First-principles data

CH3C(CH3)NC(CH3)O_ads on copper (111) / rev-vdW-DF2 / smallest bond length between C of the adsorbate and Cu of the surface 2.08 Å / smallest bond length between N of the adsorbate and Cu of the surface 2.08 Å / smallest bond length between O of the adsorbate and Cu of the surface 2.01 Å / longest C–C bond in the adsorbed species 1.53 Å / r_max(C–N), adsorbate-internal bonds 1.46 Å / length of the C–O bond in the adsorbed state 1.27 Å